Calculated properties

Task: estimate the rev-vdW-DF2 result for CoCl2 (space group C2/m) (remark: not the ground state).
Answer: largest spin moment on one atom 2.421 μB
Experimentally, CoCl2 (rhombohedral, R-3m) has an ordered moment of 3.1 μB (for Co, neutron diffraction).